Simulation summary

According to PET-OMat-S (machine-learned potential), Fe7Co intermetallic [#69] has a wavenumber of the lowest-lying optical phonon at the Brillouin zone centre (negative if imaginary) of 148.3 cm^-1.
According to Stillinger-Weber (force field), CdHg2SeTe2 [#44] has a wavenumber of the lowest-lying optical phonon at the Brillouin zone centre (negative if imaginary) of 47.30 cm^-1.